When one He atom in amorphous Y2Si2O7 (at one cell's bottleneck, in a ring of 2 Y, 2 Si and 4 O atoms, centred 1.67 Å from the nearest atom of the undisturbed glass, closest contact He to O 2.11 Å) is calculated with PBE0-D3(BJ) on r2SCAN+rVV10 geometries (remark: not checked against measurements; a learned potential made the glass), the E$_a$ for permeation (highest transition state on the easiest route through the glass vs. the free gas) is 1.30 eV and the energy barrier for diffusion along the easiest path through the glass (highest point minus lowest-energy site) is 1.29 eV.